When the H$_{i}$-O$_{As}$ complex in GaAs (net spin 1 μB at charge +1 and 0 μB at charge 0, in a metastable form at charge 0) is calculated with DD-r²SCAN (remark: one charge is never the lowest (negative U); it has rearranged away from the named sites; one vibration describes it poorly; from an extrapolated curve; such values missed their lab check), the S (q = +1, from the q = 0 geometry) is 64.